{"formula": "CsLaCuCl5", "sg": "C2/c", "xc": "r²SCAN+rVV10", "centre of gravity of the occupied Cu 3d states with respect to the top of the valence band [eV]": -0.34, "Cl 3p orbital occupancy per atom": 5.5, "centre of gravity of the occupied Cl 3p states with respect to the top of the valence band [eV]": -3.69}
{"formula": "cesium manganese plutonium sulfide (CsMnPuS3)", "sg": "Cmcm, #63", "xc": "r²SCAN+rVV10", "centre of gravity of the occupied Pu 5f states with respect to the top of the valence band [eV]": -0.76, "S 3p orbital occupancy per atom": 4.8, "centre of gravity of the occupied S 3p states with respect to the top of the valence band [eV]": -3.04}
{"formula": "cobalt gallium sulfide (Co5GaS8)", "sg": "F-43m, #216", "xc": "r2SCAN", "centre of gravity of the occupied S 3p states with respect to the top of the valence band [eV]": -4.51}
{"formula": "cesium actinium manganese selenide (CsAcMnSe3)", "sg": "Cmcm, #63", "xc": "r²SCAN+rVV10", "centre of gravity of the occupied Ac 5f states with respect to the top of the valence band [eV]": -2.27, "Se 4p orbital occupancy per atom": 4.8, "centre of gravity of the occupied Se 4p states with respect to the top of the valence band [eV]": -1.66}